Computed values

compound  space group  theory  result
hexagonal YInS₂  P6₃/mmc  PBEsol  bulk modulus K 48 GPa
tetragonal RuPdZn₂  P4/mmm  PBEsol  enthalpy of formation -0.2 eV per atom